α-cristobalite SiO2(101) with 4.9 single silanols per nm², N atom (in C9H17N2O3Zr; bonded to 2 C and Zr; one of 2 alike) of the adsorbed product of the step O-Zr(C5H5)(NMe2)2* + O3 → O-Zr(NMe2)2(C5H5O3)* (earlier: ZrCp(NMe2)3 binds at O-H and loses NMe2 as HNMe2), coverage 0.61 per nm²
functional: PBEsol ΔSCF on r2SCAN+rVV10 geometries
remark: its lab check passed, but had no case like this; the product may have lower forms
N 1s core ionization energy (relative to the vacuum level of the surface with no adsorbate, calibrated using one experimental peak): 403.44 eV

gaseous SbCl3(NHMe2), name: trichloro(dimethylamine)antimony
functional: CCSD(T)//ωB97X-D3(BJ)
remark: not checked against measurements
vertical ionisation energy (VIE): 9.28 eV
ionization energy (adiabatic, cation in loosely held pieces): 8.23 eV
VEA: 0.06 eV
electron affinity E(optimized neutral) − E(optimized anion): 1.49 eV
vertical detachment energy (VDE) of the anion: 3.37 eV